Calculated properties

crystal, symmetry, system, theory, result
monoclinic BiSb₃Se₃Te₃, Cm, "S_Se (site 2 of 3), 1 out of 9", PET-OMat-S+D3(BJ) (machine-learned potential), substitution energy E_sub -0.03 eV
rhombohedral TaLaMg₂O₆, R3̄, -, PBEsol, a-axis lattice constant 5.567 Å; lattice parameter c 14.28 Å; ρ 6.039 g/cm3; average nearest-neighbor distance ⟨d_NN⟩ 2.044 Å; minimum atomic pair distance r_min 2.000 Å
orthorhombic TiHfN₂, Pmmm, "C_N (next to 2 Hf and 4 Ti), in-plane biaxial strain of +0.5%, (100) orientation (pseudocubic {110}), 1-in-16 substitution", PBEsol, substitution energy E_sub 1.59 eV
Cu, Fm-3m, "(001) surface, 14.3 Å film", PBEsol, average nearest-neighbor distance ⟨d_NN⟩ 2.512 Å; slab thickness between the outermost nuclei 12.44 Å; minimum atomic pair distance r_min 2.494 Å